## Ba<sub>2</sub>CrTe<sub>3</sub> (Pnma)
r2SCAN+rVV10 results
total magnetic moment per atom: 0.7 μB/atom

## NiScON (P4/mmm)
DFT (r2SCAN) results
total magnetic moment per atom: 0.0 μB/atom

## Ti<sub>2</sub>Co<sub>2</sub>Ir<sub>2</sub>ZnGa (P-4m2)
DFT (r2SCAN) results
total magnetic moment per atom: 0.0 μB/atom

## Fe6O7F5 (C2)
r2SCAN+U results
total magnetic moment per atom: 0.1 μB/atom

## Fe<sub>3</sub>GeC (Cmcm)
DFT (r2SCAN) results
total magnetic moment per atom: 0.0 μB/atom

## Sc<sub>3</sub>CuS (Cmcm)
DFT (r2SCAN) results
total magnetic moment per atom: 0.0 μB/atom

## Sr<sub>2</sub>CuRhO<sub>5</sub> (Cmc2<sub>1</sub>)
r2SCAN+U results
total magnetic moment per atom: 0.0 μB/atom

## Sc<sub>2</sub>Ga<sub>3</sub> (Cmcm)
DFT (r2SCAN) results
total magnetic moment per atom: 0.1 μB/atom

## Ba<sub>4</sub>AgGa (P4/mmm)
r2SCAN+rVV10 results
total magnetic moment per atom: 0.0 μB/atom

## Fe<sub>2</sub>Pd<sub>3</sub>Cu<sub>3</sub> (Immm)
DFT (r2SCAN) results
total magnetic moment per atom: 0.8 μB/atom

## RbLaPuCl6 (P-31c)
r2SCAN+rVV10 results
total magnetic moment per atom: 0.7 μB/atom

## Ra<sub>2</sub>La<sub>2</sub>NiW<sub>2</sub>O<sub>12</sub> (R-3m)
r2SCAN+U results
total magnetic moment per atom: 0.1 μB/atom

## Ti<sub>7</sub>Co<sub>6</sub> (R-3m)
DFT (r2SCAN) results
total magnetic moment per atom: 0.0 μB/atom

## V<sub>2</sub>MoRu<sub>3</sub> (P4/mmm)
DFT (r2SCAN) results
total magnetic moment per atom: 0.1 μB/atom

## Ti<sub>6</sub>PtGa<sub>5</sub> (Immm)
DFT (r2SCAN) results
total magnetic moment per atom: 0.0 μB/atom

## (NH<sub>4</sub>)<sub>2</sub>Ni(H<sub>2</sub>P<sub>2</sub>O<sub>7</sub>)<sub>2</sub>·2H<sub>2</sub>O (P-1)
r2SCAN+U+rVV10 results
total magnetic moment per atom: 0.1 μB/atom

## Cd<sub>2</sub>AuPuO<sub>6</sub> (C2/m)
DFT (r2SCAN) results
total magnetic moment per atom: 0.3 μB/atom

## InAlCr<sub>2</sub>O<sub>6</sub> (R3)
r2SCAN+U results
total magnetic moment per atom: 0.6 μB/atom

## PuOCl<sub>2</sub> (Immm)
r2SCAN+rVV10 results
total magnetic moment per atom: 1.0 μB/atom

## AgMn2S4 (P2/m)
DFT (r2SCAN) results
total magnetic moment per atom: 1.0 μB/atom

## TlPbCu<sub>2</sub>F<sub>8</sub> (I-4)
DFT (r2SCAN) results
total magnetic moment per atom: 0.1 μB/atom

## Ag<sub>6</sub>RhF<sub>8</sub> (R-3m)
DFT (r2SCAN) results
total magnetic moment per atom: 0.0 μB/atom

## V<sub>12</sub>Ga<sub>3</sub>Sb (Pmmm)
DFT (r2SCAN) results
total magnetic moment per atom: 0.0 μB/atom

## RbPaTe<sub>2</sub> (R-3m)
r2SCAN+rVV10 results
total magnetic moment per atom: 0.0 μB/atom